Simulation summary

Crystal, Space group, System, Functional, Remark, Defect formation energy [eV]
PI3, R-3, "neutral F interstitial, 32-atom cell, I-rich", PBEsol+D3(BJ), doubtful: it includes the strain energy of another functional's geometry, -2.0
FeB-type HfSi, -, "neutral native hafnium interstitial, supercell size: 32 atoms, chemical potential limit: Hf-rich", SevenNet-l3i5 (machine-learned potential), -, 6.0
CdSnGe2Te2, R3m, "neutral Te vacancy (next to 3 Sn), 24-atom cell, from the pure elements", PBE+D3(BJ), -, 1.0
C15 CaIr2, -, "neutral boron interstitial, supercell size: 24 atoms, chemical potential limit: Ca-rich", PET-OMAD-S (machine-learned potential), -, 1.3